- WSeCl$_{4}$ in P-1: PET-OMAD-S+D3(BJ) (machine-learned potential) bulk modulus 17 GPa
- Sr$_{2}$TeBr$_{2}$ in R-3m: rVV10 bulk modulus 21 GPa
- LaNiAuGa in R3m: GGA-PBEsol bulk modulus 94 GPa
- Mo$_{2}$Ru$_{3}$Ni in P-6m2: SevenNet-l3i5 (machine-learned potential) bulk modulus 225 GPa